formula  space group  system  theory  remark  segregation energy per H atom from the bulk to the relaxed fracture surface (negative for an embrittler) [eV]  change in relaxed work of separation ΔW_sep/W_sep,0 relative to the pure crystal [%]  relaxed cleavage energy (sum over both faces) [J/m²]
aluminum nitride (AlN)  P63mc  decohesion at a (10-10) layer of interstitial hydrogen atoms, wurtzite phase, H areal density 12.95 nm⁻², i.e. 2 per in-plane primitive cell, no net charge, cleavage between atomic layers separated by 1.79 Å, mixed Al/N termination on each side  r2SCAN  not checked against measurements; may depend on the slab's thickness; the guests' form in the crystal is probably only metastable  -2.22  -95.3  0.229